Calculated properties

monoclinic HfO$_2$, $\mathrm{Si_{Hf}}$–$\mathrm{W_{Hf}}$ center, charge -1, spin 1/2, about C1 symmetry, nucleus: Si with 3 O at 1.67 to 1.70 Å, part of the defect, 4.2 Å from the atom with the most spin by hybrid DFT (HSE06) (remark: may be spin-contaminated) -> Voronoi spin population of the atom -0.603 electrons, site-projected net spin of s character (PAW sphere) -0.186 electrons, p-projected spin magnetization within the atom's PAW sphere -0.172 electrons, d-orbital spin population in the atom's PAW sphere -0.006 electrons